* L21 TiCo2Al, +1.2% equibiaxial strain in (001): BLYP net magnetic moment 0.25 μB per atom [experiment: unstrained TiCo2Al (L2_1 Heusler, Fm-3m): saturation moment per atom = 0.185 μB]
* W5Fe in P4/mmm, No. 123: HSE06 hybrid DFT net magnetic moment 0.43 μB per atom
* NbMoCu6 in P4/mmm, No. 123, constrained to the NbMoAl6 lattice: r2SCAN meta-GGA net magnetic moment 0.22 μB per atom
* BaVNiP2 in I-4m2, No. 119, +0.8% equibiaxial strain in (110): optB88-vdW net magnetic moment 0.19 μB per atom